We ran binary-encounter-Bethe (BEB) theory on Hartree-Fock orbitals with an ωB97M-V threshold on gaseous Si(SH)2 (name: bis(sulfanyl)silicon) (remark: not checked against measurements) and found that its total electron impact ionisation cross-section at 10 eV is 0.231 Å², its total electron impact ionisation cross-section at 12 eV is 1.07 Å², its total electron impact ionisation cross-section at 15 eV is 2.85 Å², its total electron impact ionisation cross-section at 20 eV is 5.78 Å², its total electron impact ionisation cross-section at 30 eV is 9.20 Å² and its total electron impact ionisation cross-section at 50 eV is 11.3 Å².
When gaseous Zn(OtBu) (name: (tert-butoxo)zinc) is calculated with binary-encounter-Bethe (BEB) theory on Hartree-Fock orbitals with an ωB97M-V threshold (remark: not checked against measurements), the total electron impact ionisation cross-section at 10 eV is 0.252 Å², the total electron impact ionisation cross-section at 12 eV is 0.682 Å², the total electron impact ionisation cross-section at 15 eV is 1.89 Å², the total electron impact ionisation cross-section at 20 eV is 4.98 Å², the total electron impact ionisation cross-section at 30 eV is 9.65 Å² and the total electron impact ionisation cross-section at 50 eV is 13.8 Å².
We ran binary-encounter-Bethe (BEB) theory on Hartree-Fock orbitals with an ωB97M-V threshold on gaseous In(OEt)3 (name: triethoxoindium) (remark: not checked against measurements) and found that its total electron impact ionisation cross-section at 10 eV is 0.112 Å², its total electron impact ionisation cross-section at 12 eV is 0.798 Å², its total electron impact ionisation cross-section at 15 eV is 2.55 Å², its total electron impact ionisation cross-section at 20 eV is 7.31 Å², its total electron impact ionisation cross-section at 30 eV is 14.9 Å² and its total electron impact ionisation cross-section at 50 eV is 22.2 Å².
When gaseous SnMe3(OMe) (name: methoxotrimethyltin) is calculated with binary-encounter-Bethe (BEB) theory on Hartree-Fock orbitals with an ωB97M-V threshold (remark: not checked against measurements), the total electron impact ionisation cross-section at 10 eV is 0.126 Å², the total electron impact ionisation cross-section at 12 eV is 0.626 Å², the total electron impact ionisation cross-section at 15 eV is 1.90 Å², the total electron impact ionisation cross-section at 20 eV is 5.74 Å², the total electron impact ionisation cross-section at 30 eV is 11.3 Å² and the total electron impact ionisation cross-section at 50 eV is 15.9 Å².
We ran binary-encounter-Bethe (BEB) theory on Hartree-Fock orbitals with an ωB97M-V threshold on gaseous BCl2 (name: boron dichloride) (remark: not checked against measurements) and found that its total electron impact ionisation cross-section at 10 eV is 0.140 Å², its total electron impact ionisation cross-section at 12 eV is 0.346 Å², its total electron impact ionisation cross-section at 15 eV is 0.989 Å², its total electron impact ionisation cross-section at 20 eV is 2.85 Å², its total electron impact ionisation cross-section at 30 eV is 5.45 Å² and its total electron impact ionisation cross-section at 50 eV is 7.50 Å².
We ran binary-encounter-Bethe (BEB) theory on Hartree-Fock orbitals with an ωB97M-V threshold on gaseous InCl(OH2) (name: aquachloroindium) (remark: not checked against measurements) and found that its total electron impact ionisation cross-section at 10 eV is 0.182 Å², its total electron impact ionisation cross-section at 12 eV is 0.745 Å², its total electron impact ionisation cross-section at 15 eV is 2.13 Å², its total electron impact ionisation cross-section at 20 eV is 4.26 Å², its total electron impact ionisation cross-section at 30 eV is 6.95 Å² and its total electron impact ionisation cross-section at 50 eV is 9.25 Å².
We ran binary-encounter-Bethe (BEB) theory on Hartree-Fock orbitals with an ωB97M-V threshold on gaseous CHClBrI (name: bromochloroiodomethane) (remark: not checked against measurements) and found that its total electron impact ionisation cross-section at 10 eV is 0.0565 Å², its total electron impact ionisation cross-section at 12 eV is 0.838 Å², its total electron impact ionisation cross-section at 15 eV is 2.99 Å², its total electron impact ionisation cross-section at 20 eV is 6.43 Å², its total electron impact ionisation cross-section at 30 eV is 10.7 Å² and its total electron impact ionisation cross-section at 50 eV is 13.7 Å².
We ran binary-encounter-Bethe (BEB) theory on Hartree-Fock orbitals with an ωB97M-V threshold on gaseous BCl(AsH3) (name: (arsine)chloroboron) (remark: not checked against measurements) and found that its total electron impact ionisation cross-section at 10 eV is 0.164 Å², its total electron impact ionisation cross-section at 12 eV is 0.739 Å², its total electron impact ionisation cross-section at 15 eV is 2.08 Å², its total electron impact ionisation cross-section at 20 eV is 4.74 Å², its total electron impact ionisation cross-section at 30 eV is 8.05 Å² and its total electron impact ionisation cross-section at 50 eV is 10.2 Å².
When gaseous TeCl(SH) (name: chloro(sulfanyl)tellurium) is calculated with binary-encounter-Bethe (BEB) theory on Hartree-Fock orbitals with an ωB97M-V threshold (remark: not checked against measurements), the total electron impact ionisation cross-section at 10 eV is 0.323 Å², the total electron impact ionisation cross-section at 12 eV is 1.05 Å², the total electron impact ionisation cross-section at 15 eV is 2.83 Å², the total electron impact ionisation cross-section at 20 eV is 5.86 Å², the total electron impact ionisation cross-section at 30 eV is 9.45 Å² and the total electron impact ionisation cross-section at 50 eV is 11.8 Å².
We ran binary-encounter-Bethe (BEB) theory on Hartree-Fock orbitals with an ωB97M-V threshold on gaseous RuCl2(CO) (name: carbonyldichlororuthenium) (remark: not checked against measurements; Hartree-Fock's electronic state may differ from DFT's) and found that its total electron impact ionisation cross-section at 10 eV is 0.0217 Å², its total electron impact ionisation cross-section at 12 eV is 0.202 Å², its total electron impact ionisation cross-section at 15 eV is 1.55 Å², its total electron impact ionisation cross-section at 20 eV is 4.32 Å², its total electron impact ionisation cross-section at 30 eV is 8.42 Å² and its total electron impact ionisation cross-section at 50 eV is 11.9 Å².
We ran binary-encounter-Bethe (BEB) theory on Hartree-Fock orbitals with an ωB97M-V threshold on gaseous Me-amd (name: the neutral radical of the N,N'-dimethylacetamidinato ligand) (remark: not checked against measurements) and found that its total electron impact ionisation cross-section at 10 eV is 0.0664 Å², its total electron impact ionisation cross-section at 12 eV is 0.323 Å², its total electron impact ionisation cross-section at 15 eV is 1.22 Å², its total electron impact ionisation cross-section at 20 eV is 3.90 Å², its total electron impact ionisation cross-section at 30 eV is 8.33 Å² and its total electron impact ionisation cross-section at 50 eV is 12.3 Å².
When gaseous SiCl3(NEt2) (name: trichloro(diethylamino)silane) is calculated with binary-encounter-Bethe (BEB) theory on Hartree-Fock orbitals with an ωB97M-V threshold (remark: not checked against measurements), the total electron impact ionisation cross-section at 10 eV is 0.158 Å², the total electron impact ionisation cross-section at 12 eV is 0.452 Å², the total electron impact ionisation cross-section at 15 eV is 2.13 Å², the total electron impact ionisation cross-section at 20 eV is 7.43 Å², the total electron impact ionisation cross-section at 30 eV is 15.3 Å² and the total electron impact ionisation cross-section at 50 eV is 22.1 Å².
We ran binary-encounter-Bethe (BEB) theory on Hartree-Fock orbitals with an ωB97M-V threshold on gaseous Ge(SH)4 (name: tetrakis(sulfanyl)germane) (remark: not checked against measurements) and found that its total electron impact ionisation cross-section at 10 eV is 0.0723 Å², its total electron impact ionisation cross-section at 12 eV is 1.04 Å², its total electron impact ionisation cross-section at 15 eV is 3.60 Å², its total electron impact ionisation cross-section at 20 eV is 8.28 Å², its total electron impact ionisation cross-section at 30 eV is 14.0 Å² and its total electron impact ionisation cross-section at 50 eV is 18.0 Å².
We ran binary-encounter-Bethe (BEB) theory on Hartree-Fock orbitals with an ωB97M-V threshold on gaseous c-Si5H10 (name: cyclopentasilane) (remark: not checked against measurements) and found that its total electron impact ionisation cross-section at 10 eV is 0.142 Å², its total electron impact ionisation cross-section at 12 eV is 1.23 Å², its total electron impact ionisation cross-section at 15 eV is 4.26 Å², its total electron impact ionisation cross-section at 20 eV is 9.49 Å², its total electron impact ionisation cross-section at 30 eV is 16.3 Å² and its total electron impact ionisation cross-section at 50 eV is 20.1 Å².
We ran binary-encounter-Bethe (BEB) theory on Hartree-Fock orbitals with an ωB97M-V threshold on gaseous SiF3(NEtMe) (name: (ethylmethylamino)trifluorosilane) (remark: not checked against measurements) and found that its total electron impact ionisation cross-section at 10 eV is 0.0745 Å², its total electron impact ionisation cross-section at 12 eV is 0.334 Å², its total electron impact ionisation cross-section at 15 eV is 0.850 Å², its total electron impact ionisation cross-section at 20 eV is 2.94 Å², its total electron impact ionisation cross-section at 30 eV is 7.55 Å² and its total electron impact ionisation cross-section at 50 eV is 12.2 Å².
When gaseous GaHBr (name: bromohydridogallium) is calculated with binary-encounter-Bethe (BEB) theory on Hartree-Fock orbitals with an ωB97M-V threshold (remark: not checked against measurements), the total electron impact ionisation cross-section at 10 eV is 0.198 Å², the total electron impact ionisation cross-section at 12 eV is 0.640 Å², the total electron impact ionisation cross-section at 15 eV is 1.99 Å², the total electron impact ionisation cross-section at 20 eV is 3.98 Å², the total electron impact ionisation cross-section at 30 eV is 6.20 Å² and the total electron impact ionisation cross-section at 50 eV is 7.63 Å².